Simulation summary

With r²SCAN+rVV10, we obtain for the reaction N-H* + B(OiPr)3 → N-B(OiPr)2* + iPrOH (first ligand exchange) on β-Si3N4(0001) with 6.0 NH2 and 6.0 NH per nm² (1.50 nm² cell) an ε_HOMO of the starting slab relative to the vacuum level of -4.24 eV, an energy of the slab's lowest unoccupied state relative to the vacuum level before reaction of -0.54 eV and an outward dipole change Δμ per cell (TS − initial surface) of -0.14 e Å. With r²SCAN+rVV10, we obtain for the etch step (*Ge)(*GeH)2GeH + Cl2(g) → (*Ge)(*GeH)GeHCl + *GeHCl (Cl2 breaking the Ge-Ge chain bond) on Ge(110), with one H on each top Ge atom (1.36 nm² cell) (remark: its k-points omit Γ, so the gap may be too wide) a position of the slab's highest filled level prior to reaction, with the vacuum level set to zero of -4.97 eV, a slab LUMO energy vs. vacuum before the reaction step of -2.85 eV, a highest occupied energy level of the slab relative to vacuum after the reaction step and removal of any gaseous product of -5.34 eV and a vacuum-referenced energy of the slab's lowest unoccupied state after reaction and desorption of any volatile product of -3.35 eV. With r²SCAN+rVV10, we obtain for the etch step (*O)Si(OH)3 + H2O(g) → *OH + Si(OH)4(g) (H2O breaking the last Si-O back bond, with a neighbouring group of the surface as the proton's relay; once the site has reacted with 2 H2O) on α-quartz SiO₂(101̄0) with 7.6 vicinal silanols per nm² (1.31 nm² supercell) a position of the slab's highest filled level prior to reaction, with the vacuum level set to zero of -8.03 eV, a slab LUMO energy vs. vacuum before the reaction step of -1.66 eV and a dipole change Δμ per cell along the outward surface normal (TS minus starting surface) of -0.37 e Å. Calculations on the etch step *Al + *NH2 + HCl(g) + H2O(g) → *Al-Cl + H2O(g) + NH3(g) (HCl turning NH2 into NH3, with H2O as the proton's relay) on AlN(101̄0) with each topmost Al capped by one NH₂ and each topmost N by one H (0.93 nm² supercell) with r²SCAN+rVV10 yield a position of the slab's highest filled level prior to reaction, with the vacuum level set to zero of -5.28 eV, a slab LUMO energy vs. vacuum before the reaction step of -1.14 eV, a highest occupied energy level of the slab relative to vacuum after the reaction step and removal of any gaseous product of -5.67 eV and a vacuum-referenced energy of the slab's lowest unoccupied state after reaction and desorption of any volatile product of -1.60 eV. With r²SCAN+rVV10, we obtain for the etch step Br2(g) → Br (on a further Si) + Br (on a further Si), with the surface's Si-Si parted (the first reaction of Br2 near the Si-Si back bond of (*Si)SiF3; once the site has reacted with 2 F2) on Si(100)-(2×1), with one F on each dimer atom (1.18 nm² cell) (remark: its k-points omit Γ, so the gap may be too wide) a position of the slab's highest filled level prior to reaction, with the vacuum level set to zero of -6.89 eV and a slab LUMO energy vs. vacuum before the reaction step of -5.26 eV. Calculations on the reaction SiMe3(NHSiMe3) → SiMe3* + NHSiMe3* (dissociative adsorption) on bare monoclinic HfO2(-111) (1.31 nm² cell) with r²SCAN+rVV10 yield an ε_HOMO of the starting slab relative to the vacuum level of -6.86 eV, an energy of the slab's lowest unoccupied state relative to the vacuum level before reaction of -2.34 eV and an outward dipole change Δμ per cell (TS − initial surface) of 0.20 e Å. With r²SCAN+rVV10, we obtain for the reaction O-Sn(OMe)3* + H2O → O-Sn(OH)(OMe)2* + MeOH (co-reactant's ligand exchange; following O-H* + Sn(OMe)4 → O-Sn(OMe)3* + MeOH; the grafted Sn is bonded to one O and one OH of the surface) on hydroxylated rutile SnO2(110), with 4.7 terminal OH and 4.7 bridging OH per nm² (1.29 nm² surface cell) (remark: sensitive to the slab's thickness; the starting surface has a lower form) an ε_HOMO of the starting slab relative to the vacuum level of -6.41 eV, an energy of the slab's lowest unoccupied state relative to the vacuum level before reaction of -5.22 eV and an outward dipole change Δμ per cell (TS − initial surface) of 0.16 e Å. With r²SCAN+rVV10, we obtain for the etch step (*C)3Si• + CH3Cl(g) → (*C)3SiCl + CH3(g) (the dangling bond taking Cl from CH3Cl) on (0001) face of 4H-SiC with one hydrogen atom bonded to every surface silicon atom (0.98 nm² supercell) (remark: on the hexagonally stacked one of this polytype's two terraces) a position of the slab's highest filled level prior to reaction, with the vacuum level set to zero of -5.37 eV, a slab LUMO energy vs. vacuum before the reaction step of -3.63 eV and a dipole change Δμ per cell along the outward surface normal (TS minus starting surface) of 0.29 e Å. With r²SCAN+rVV10, we obtain for the reaction Te(C2H5)2(g) → TeC2H5* + C2H5* (dissociative adsorption; TeC2H5 goes to the In atom and C2H5 to the P atom) at two bonded surface atoms (bare In and bare P) on clean InP(110) slab (1.47 nm² surface cell) (remark: its k-points omit Γ, so the gap may be too wide) an ε_HOMO of the starting slab relative to the vacuum level of -5.61 eV and an energy of the slab's lowest unoccupied state relative to the vacuum level before reaction of -3.66 eV. Calculations on the etch step (*Si)GeCl3 → *SiCl + GeCl2(g) (GeCl2 leaving; once the site has reacted with 2 Cl2) on (100) surface of Si₀.₅Ge₀.₅ in the 2×1 reconstruction with one Cl at each end of every dimer (at the Ge that starts bonded to Cl at 2.18, Cl at 2.18, Cl at 2.20, Cl at 2.77 and Si at 2.53 Å, whose 2.18 Å bond breaks, whose 2.53 Å bond breaks, 1.22 nm² cell) with r²SCAN+rVV10 (remark: includes the strain of a crowded layer; its k-points omit Γ, so the gap may be too wide; one random arrangement of the alloy) yield a position of the slab's highest filled level prior to reaction, with the vacuum level set to zero of -6.57 eV and a slab LUMO energy vs. vacuum before the reaction step of -5.03 eV.